DFT results

M-phase (P21/c) Hf0.5Zr0.5O2 (-111) film with 6 layers of metal ions and vacuum on both sides, Dy-doped on Hf sites, 2 Dy and 1 O vacancy per 44 Å² cell, Hf and Zr alternating by plane, bare, dopants in the outermost cation layer
functional: one-shot HSE06 on r2SCAN+rVV10 orbitals and geometries
remark: not checked against measurements
ΔE_sol per Dy, C-type Dy2O3 → m-HfO2: -0.335 eV per Dy